Simulation summary

| compound | space group | method | shear modulus [GPa] | Young's modulus (Y) [GPa] | Poisson's ratio | mass density [g/cc] | modulus of hydrostatic compression [GPa] | universal anisotropy |
|---|---|---|---|---|---|---|---|---|
| Hf2Ta3Ru | P63/mmc | r²SCAN | 85.8 | 223 | 0.30 | 14.6 | 187 | 0.02 |
| tau-boride U2Co21B6 | - | r²SCAN | 87.8 | 234 | 0.33 | 10 | 235 | 0.00 |
| Ti10Sb6P | P-31m | r²SCAN | 68.7 | 174 | 0.27 | 6.70 | 126 | 0.32 |
| Zr2Ti3Rh | R-3m | r²SCAN | 51.2 | 136 | 0.33 | 6.48 | 131 | 0.38 |
| Sr2Fe2OS2F2 | I4/mmm | r²SCAN | 43.7 | 111 | 0.27 | 4.62 | 76.1 | 0.29 |
| V3Mn4Ga | Pmmm | r²SCAN | 76.9 | 181 | 0.17 | 6.76 | 92.5 | 0.60 |
| Zr4Cu2O | Fd-3m | r²SCAN | 64.3 | 168 | 0.31 | 7.31 | 144 | 0.00 |
| BaTi(AsO4)2 | C2/m | r²SCAN | 40.3 | 98.4 | 0.22 | 4.33 | 49.3 | 0.99 |
| YBi2RuO8 | Cmmm | r²SCAN | 63.2 | 165 | 0.31 | 7.37 | 139 | 2.0 |
| SrTi2O5 | C2 | r²SCAN | 65.1 | 169 | 0.29 | 4.47 | 133 | 0.83 |
| Hf2V3P2 | C2/m | r²SCAN | 108 | 270 | 0.25 | 9.02 | 178 | 0.22 |
| C14H14Cl2N4Zn | P21 | r2SCAN+rVV10 | 7.3 | 18.6 | 0.28 | 1.72 | 13.4 | 2.1 |
| Y2InSe | R-3m | r2SCAN+rVV10 | 34.8 | 89.4 | 0.28 | 5.86 | 68.7 | 3.6 |
| Y4Cu3Al | Pmm2 | r²SCAN | 17.0 | 47.0 | 0.38 | 5.29 | 67.2 | 5.7 |
| Pt2AuZn4 | Cmmm | r²SCAN | 41.5 | 114 | 0.37 | 12.7 | 144 | 2.9 |
| La2ZrTiIr2 | Ibam | r²SCAN | 21.5 | 59.9 | 0.40 | 9.37 | 95.9 | 1.0 |
| L11 PdAg | R-3m | r²SCAN | 47.8 | 129 | 0.35 | 11.2 | 142 | 1.2 |
| Rh6Zn5Sn | Cmmm | r²SCAN | 86.1 | 225 | 0.31 | 10.6 | 194 | 0.42 |
| Mg6AuGa | I4/mmm | r²SCAN | 17.4 | 46.9 | 0.35 | 4.29 | 49.6 | 8.7 |
| C9H14Br5Cu2N | P-1 | r2SCAN+rVV10 | 5.2 | 13.7 | 0.32 | 2.75 | 12.4 | 1.3 |
| Ba2Mg(BO3)2 | R-3m | r²SCAN | 27.6 | 75.7 | 0.37 | 5.05 | 88.6 | 11 |
| BaGa2SnS6 | C2/c | r2SCAN+rVV10 | 21.6 | 57.0 | 0.32 | 4.12 | 52.7 | 1.2 |
| Ca2RuSn3 | P63/mmc | r²SCAN | 43.3 | 109 | 0.25 | 6.38 | 73.5 | 0.49 |
| HfCo4Al3 | P4/mmm | r²SCAN | 113 | 277 | 0.22 | 8.17 | 167 | 0.13 |